Computed values

## AlH2 adsorbed on the Ru(0001) surface
rev-vdW-DF2 results
remark: this method missed its lab check
formation energy with respect to solid Al and gas-phase H2: -1.73 eV

## aqueous ligand substitution [MoOF4(OH)]⁻ + HF → [MoOF5]⁻ + H2O
DLPNO-CCSD(T)/CBS//B3LYP-D4 plus ωB97M-V/SMD solvation with no outer waters results
remark: not checked against measurements, and ωB97M-V/SMD's mean absolute error on binding constants is 8.1 log units
log K at 25 °C: 1.9

## amorphous In-Ga-Zn oxide (In:Ga:Zn = 1:3:6)
DFT (r2SCAN) results
remark: a learned potential made the glass
share of linked metal-oxygen polyhedra that share a corner: 87 %
share of linked metal-oxygen polyhedra that share an edge: 13 %
share of linked metal-oxygen polyhedra that share a face: 0 %

## amorphous SiO2 with 4.1 OH per nm², tetrakis(dimethylamido)titanium adsorbed on a full inhibitor layer of bis(dimethylamino)dimethylsilane (bound by SiMe2(NMe2)2 + H* → SiC4H12N* + C2H7N; 2.1 per nm²), 1.45 nm² cell
ωB97M-V//r2SCAN+rVV10 results
remark: not checked against measurements; one patch of a glass that a learned potential made; the slab has a lower form
E_ads of the molecule (negative = bound): -0.80 eV

## isolated Cu adatom at a close-packed step edge of Rh(100)
DFT (PBEsol) results
remark: the same calculation in r2SCAN+rVV10 missed its lab check on metal adatoms
adsorption energy at the base of the step, with respect to an isolated atom (negative means binding): -4.287 eV

## alpha-alumina, Al-site La, charge +1, spin 1/2, about C1 symmetry, nucleus: Al with 6 O at 1.78 to 2.05 Å, 2.01 Å from the atom with the most spin
PBEsol on HSE06 geometries results
remark: the isotropic part lacks core polarization
isotropic ²⁷Al HFCC: -10.3 MHz
²⁷Al anisotropic hyperfine constant b (A∥ = a + 2b): 0.60 MHz

## BaTiO3(001) thin-film capacitor (polar tetragonal P4mm phase) with TiN(001) electrodes at zero bias (short circuit), 16 cation planes thick, ending in TiO2 below and BaO above, rock-salt TiN strained to fit the film, abrupt single-domain model, polarized away from the top interface, planes counted from the interface that the polarization points away from
r2SCAN+rVV10 results
remark: not checked against measurements; the electrode is strained by up to 6.1%
out-of-plane polar shift between the cation and anion sublattices at cation layer 7: 0.14 Å
out-of-plane polar shift between the cation and anion sublattices at cation layer 8: 0.15 Å
out-of-plane polar shift between the cation and anion sublattices at cation layer 9: 0.12 Å
out-of-plane polar shift between the cation and anion sublattices at cation layer 10: 0.13 Å
out-of-plane polar shift between the cation and anion sublattices at cation layer 11: 0.10 Å
out-of-plane polar shift between the cation and anion sublattices at cation layer 12: 0.11 Å

## m-hafnium oxide, native Hf interstitial, in its lowest form at each charge
hybrid DFT (HSE06) results
remark: a doubtful state; the supercell may bias an open shell's anisotropy; not checked against measurements
thermodynamic transition level ε(+4/+3) relative to the valence band maximum at a hydrostatic volumetric strain of -1.5%: 3.225 eV
thermodynamic transition level ε(+4/+3) relative to the valence band maximum at a hydrostatic volumetric strain of +1.5%: 3.327 eV
thermodynamic transition level ε(+4/+3) relative to the valence band maximum under -2% biaxial strain in the (001) plane: 3.315 eV
thermodynamic transition level ε(+4/+3) relative to the valence band maximum under +2% biaxial strain in the (001) plane: 3.299 eV
CTL (+4/+3) referenced to the valence band edge at -1% strain, uniaxial loading along [100]: 3.276 eV
CTL (+4/+3) referenced to the valence band edge at +1% strain, uniaxial loading along [100]: 3.252 eV

## subsurface interstitial O under the Ru/Si-terminated CsCl-type RuSi(110) surface, the most weakly bound atom of an adsorbed layer of 5.5 O atoms/nm² (4 per cell), with the others left on the surface, most stable site 2.15 to 4.3 Å deep
rev-vdW-DF2 results
remark: the layer reconstructs the surface, and other reconstructions may be lower
height h of O above the top atoms of the bare surface: -2.98 Å
nearest-neighbor O–Si distance: 1.77 Å
nearest-neighbor O–Ru distance: 2.06 Å
nearest-neighbor O–O distance between this atom and the rest of the layer: 4.71 Å
Bader charge on O: -1.49 e

## Mo(110) with one threefold-site O atom per two top-layer Mo atoms (2×1 periodicity), C atom (bonded to 3 H and C) of intact adsorbed BuSH, coverage 0.89 per nm²
r2SCAN on r2SCAN+rVV10 geometries results
remark: at best metastable, as a reacted form is lower
ground-state Bader charge of C: -0.04 e

## 2H-tungsten diselenide (P63/mmc, #194), W-site Ni
hybrid DFT (HSE06) results
remark: a charge may not be stable; this method missed its lab check
maximum stable charge state: 1 e
minimum stable charge q_min: -2 e

## clean m-ZrO2(-111), F atom (bonded to 2 Zr of the surface) of reacted XeF2 (split into Xe (on Zr) and 2 × F (on Zr)), coverage 0.75 per nm²
r2SCAN on r2SCAN+rVV10 geometries results
remark: other products may be lower
ground-state Bader charge of F: -0.77 e
F Bader charge (core-hole state, incl. hole charge): -0.01 e
Bader electrons gained by the adsorbate upon core-hole creation (overestimates the charge transfer): 0.22